Calculated properties

Within HSE06, the N–Y complex (NO–YTi) in anatase titanium dioxide [I4<sub>1</sub>/amd, no. 141] (in its lowest form at each charge) (remark: the pair may not be bound; its two charges lie on unlike sites or axes; not checked against measurements) is found to have a transition level above valence band (+1/-2) of 2.46 eV, a pressure coefficient of the transition level's height above the valence band (+1/-2) of -6 meV/GPa and a pressure coefficient of the transition level's depth below the conduction band (+1/-2) of 4 meV/GPa.
Within r2SCAN+rVV10, free-standing 1T-ZrSe<sub>2</sub> ML with CH in place of one Se atom (remark: a shallow level, mostly set by the cell's size; depends on the cell's size; one charge is never the lowest in HSE06 (negative U); such values missed their lab check) is found to have a transition level above valence band (0/-1) of 0.15 eV, a transition level below conduction band (0/-1) of 0.69 eV and a transition level relative to the vacuum level (0/-1) of -5.84 eV.
Within HSE06, the La–Zn complex (LaAl–ZnAl) in α-alumina [R-3c, no. 167] (in its lowest form at each charge) (remark: not checked against measurements) is found to have a transition level above valence band (0/-1) of 1.67 eV, a pressure coefficient of the transition level's height above the valence band (0/-1) of 4 meV/GPa and a pressure coefficient of the transition level's depth below the conduction band (0/-1) of 47 meV/GPa.
P at an interstitial site (P<sub>i</sub>) in GeAsSe [Pnna, no. 52] was studied in DD-RSH-CAM (remark: a lower state may be missing; the guest may have taken a host atom's site; this method missed its lab check), where its transition level above valence band (+2/+1) equals 0.55 eV.
an excess Ge atom dissolved in methylated organosilicate (SiCOH), one –CH3 per Si (mean over cells' lowest sites) was studied in PBEsol on r2SCAN geometries (remark: not checked against measurements; the glass is a bond-switching model), where its transition level above valence band (+2/0) equals 1.41 eV.
Within DD-r2SCAN, the Nb–Sr complex (NbZr–SrZr) in monoclinic zirconia (in its lowest form at each charge) (remark: its two charges lie on unlike sites or axes; not checked against measurements) is found to have a transition level above valence band (-1/-2) of 4.58 eV, a pressure coefficient of the transition level's height above the valence band (-1/-2) of 14 meV/GPa and a pressure coefficient of the transition level's depth below the conduction band (-1/-2) of -12 meV/GPa.
The Al–S complex (AlGe–SGe) in diamond-cubic germanium (in its lowest form at each charge) was studied in DD-r2SCAN, where its transition level above valence band (+1/0) equals 0.36 eV, its pressure coefficient of the transition level's height above the valence band (+1/0) equals 16 meV/GPa and its pressure coefficient of the transition level's depth below the conduction band (+1/0) equals 32 meV/GPa.
A Mg-on-Hf substitution (MgHf) in hafnium oxide [Pca2<sub>1</sub>, no. 29] (net spin 1 μB at charge -1 and 0 μB at charge -2) was studied in HSE06 (remark: one charge is never the lowest (negative U)), where its transition level above valence band (-1/-2) equals 1.13 eV and its transition level below conduction band (-1/-2) equals 4.96 eV.
freestanding monolayer 2H-WSe<sub>2</sub> with OH<sub>2</sub> at the Se site was studied in dielectric-dependent range-separated hybrid r2SCAN (remark: depends on the cell's size; the same atoms are lower as another defect; such values missed their lab check), where its transition level above valence band (0/-1) equals 2.41 eV, its transition level below conduction band (0/-1) equals 0.17 eV and its transition level relative to the vacuum level (0/-1) equals -3.36 eV.
Within DD-RSH-CAM, Au at an interstitial site (Au<sub>i</sub>) in ferroelectric lithium niobate [R3c, no. 161] (remark: a lower state may be missing; spin-orbit coupling matters here, and is left out; less sure for a partly filled d or f shell; an unsure finite-size correction; the guest may have taken a host atom's site; this method missed its lab check) is found to have a transition level above valence band (+5/+3) of 2.34 eV and a transition level below conduction band (+5/+3) of 3.85 eV.
Within HSE06, the B–Pt complex (BSi–PtSi) in diamond cubic silicon [Fd-3m, no. 227] (net spin 0 μB at charge +1 and 1 μB at charge 0) is found to have a transition level above valence band (+1/0) of 0.27 eV and a transition level below conduction band (+1/0) of 0.87 eV.
The Al–B complex (AlMg–BMg) in B1 magnesium oxide (in its lowest form at each charge) was studied in DD-r2SCAN (remark: not checked against measurements), where its transition level above valence band (+2/+1) equals 6.47 eV, its pressure coefficient of the transition level's height above the valence band (+2/+1) equals -12 meV/GPa and its pressure coefficient of the transition level's depth below the conduction band (+2/+1) equals 77 meV/GPa.
A Sn-on-Se substitution (SnSe) in ZnMgSe<sub>2</sub> [P-4m2, no. 115] (an ordered alloy) was studied in HSE06 (remark: the host's gap may be too narrow), where its transition level above valence band (+1/0) equals 1.32 eV, its transition level below conduction band (+1/0) equals 1.62 eV, its transition level above valence band (0/-1) equals 2.14 eV and its transition level below conduction band (0/-1) equals 0.80 eV.
Within G₀W₀@r2SCAN + r2SCAN relaxation energies, a K-on-Ta substitution (KTa) in orthorhombic tantalum(V) nitride (on the 8f site with 6 N neighbours at a mean 2.09 Å) (remark: a charge may not be stable; not converged with the cell's size; not checked against measurements) is found to have a transition level above valence band (+4/+3) of 0.17 eV and a transition level above valence band (+3/+2) of 0.08 eV.
Within r2SCAN with HSE06 band edges, a Se-on-F substitution (SeF) in rutile magnesium fluoride (remark: an unsure finite-size correction; the host's gap may be too narrow; this method missed its lab check) is found to have a transition level above valence band (+3/+2) of 2.72 eV, a transition level below conduction band (+3/+2) of 6.74 eV, a transition level above valence band (+2/+1) of 3.09 eV and a transition level below conduction band (+2/+1) of 6.38 eV.
Within HSE06, interstitial Si in Ga3AlP4 [P-43m] (an ordered alloy) (remark: a lower state may be missing; the guest may have taken a host atom's site; this method missed its lab check) is found to have a transition level above valence band (+4/+2) of 0.49 eV, a transition level below conduction band (+4/+2) of 1.80 eV, a transition level above valence band (+2/0) of 1.14 eV and a transition level below conduction band (+2/0) of 1.15 eV.
Within r2SCAN with HSE06 band edges, interstitial C in HfZrO4 [P-1] (an ordered alloy) (remark: a lower state may be missing; the host's gap may be too narrow) is found to have a transition level above valence band (0/-2) of 3.60 eV and a transition level below conduction band (0/-2) of 1.78 eV.
Within HSE06, Sc on B's site in zinc-blende BP [F-43m] (remark: less sure for a partly filled d or f shell; a charge may not be stable) is found to have a transition level above valence band (+1/0) of 0.47 eV and a transition level below conduction band (+1/0) of 1.49 eV.
Within r2SCAN, the Ti–H complex (Ti<sub>Si</sub>–H<sub>i</sub>) in 4H-silicon carbide [P6<sub>3</sub>mc, no. 186] (in its lowest form at each charge) (remark: not checked against measurements) is found to have a transition level above valence band (+1/-1) of 1.43 eV, a pressure coefficient of the transition level's height above the valence band (+1/-1) of -6 meV/GPa and a pressure coefficient of the transition level's depth below the conduction band (+1/-1) of 8 meV/GPa.
The Na–F complex (Na<sub>Ca</sub>–F<sub>i</sub>) in alpha-calcium fluoride (in its lowest form at each charge) was studied in HSE06 (remark: not checked against measurements), where its transition level above valence band (+1/0) equals 0.83 eV, its pressure coefficient of the transition level's height above the valence band (+1/0) equals -16 meV/GPa and its pressure coefficient of the transition level's depth below the conduction band (+1/0) equals 92 meV/GPa.
The B–Y complex (BSi–YHf) in hafnon (hafnium silicate) (in its lowest form at each charge) was studied in DD-r2SCAN (remark: not checked against measurements), where its transition level above valence band (0/-1) equals 2.10 eV, its pressure coefficient of the transition level's height above the valence band (0/-1) equals -16 meV/GPa and its pressure coefficient of the transition level's depth below the conduction band (0/-1) equals 40 meV/GPa.
Within HSE06, a vacancy of O in ZrSiO4 [I41/amd] (net spin 0 μB at charge 0 and 1 μB at charge -1) is found to have a transition level above valence band (0/-1) of 5.89 eV and a transition level below conduction band (0/-1) of 0.57 eV.
The F–F complex (FO–FO) in wurtzite beryllium oxide [P6<sub>3</sub>mc, no. 186] (in its lowest form at each charge) was studied in HSE06 (remark: not checked against measurements), where its transition level above valence band (0/-2) equals 8.24 eV, its pressure coefficient of the transition level's height above the valence band (0/-2) equals 29 meV/GPa and its pressure coefficient of the transition level's depth below the conduction band (0/-2) equals 21 meV/GPa.
Within G₀W₀@r2SCAN + r2SCAN relaxation energies, a Ba-on-Te substitution (BaTe) in paratellurite (tellurium dioxide) (remark: the host's gap may be too narrow; the carriers probably lie mostly on the host's atoms; not converged with the cell's size; not checked against measurements) is found to have a transition level above valence band (0/-2) of 1.50 eV.
Within r2SCAN, N on P's site next to a vacancy of Ga in zinc-blende GaP [F-43m] (in its lowest form at each charge) (remark: not checked against measurements) is found to have a transition level above valence band (-2/-3) of 0.86 eV, a pressure coefficient of the transition level's height above the valence band (-2/-3) of -3 meV/GPa and a pressure coefficient of the transition level's depth below the conduction band (-2/-3) of -16 meV/GPa.
Within DD-r2SCAN, the N–H complex (N<sub>C</sub>–H<sub>i</sub>) in diamond (carbon) (net spin 1 μB at charge +1 and 0 μB at charge 0) is found to have a transition level above valence band (+1/0) of 0.99 eV and a transition level below conduction band (+1/0) of 4.60 eV.
Within r2SCAN+rVV10 + spin-orbit coupling, an adatom of F on free-standing monolayer 2H-WTe2 (remark: such values missed their lab check) is found to have a transition level above valence band (+1/-1) of 0.06 eV, a transition level below conduction band (+1/-1) of 0.80 eV and a transition level relative to the vacuum level (+1/-1) of -4.53 eV.
Interstitial Au in InAl3P4 [P-43m] (an ordered alloy) was studied in DD-RSH-CAM (remark: a lower state may be missing; spin-orbit coupling matters here, and is left out; less sure for a partly filled d or f shell; this method missed its lab check), where its transition level above valence band (+1/0) equals 1.87 eV, its transition level below conduction band (+1/0) equals 0.68 eV, its transition level above valence band (0/-1) equals 2.16 eV and its transition level below conduction band (0/-1) equals 0.38 eV.
an interstitial of Mo within the atomic layer of free-standing single-layer MoSi<sub>2</sub>N<sub>4</sub> was studied in dielectric-dependent range-separated hybrid r2SCAN (remark: the same atoms are lower as another defect; such values missed their lab check), where its transition level above valence band (+1/0) equals 0.98 eV, its transition level below conduction band (+1/0) equals 1.87 eV and its transition level relative to the vacuum level (+1/0) equals -5.04 eV.
Within r2SCAN, the Mg–H complex (Mg<sub>Si</sub>–H<sub>i</sub>) in beta-silicon nitride [P6<sub>3</sub>/m, no. 176] (in its lowest form at each charge) (remark: not checked against measurements) is found to have a transition level above valence band (0/-1) of 0.24 eV, a pressure coefficient of the transition level's height above the valence band (0/-1) of 1 meV/GPa and a pressure coefficient of the transition level's depth below the conduction band (0/-1) of 14 meV/GPa.
Within r2SCAN with HSE06 band edges, interstitial Au in beta-MoSi2 [P6222] (remark: an unsure finite-size correction; a lower state may be missing; spin-orbit coupling matters here, and is left out; less sure for a partly filled d or f shell; a charge may not be stable; this method missed its lab check) is found to have a transition level above valence band (+1/-1) of 0.46 eV and a transition level below conduction band (+1/-1) of 0.08 eV.
The Ga–S complex (GaSi–SO) in quartz (silica) [P3<sub>2</sub>21, no. 154] (in its lowest form at each charge) was studied in HSE06 (remark: not checked against measurements), where its transition level above valence band (+1/0) equals 1.92 eV.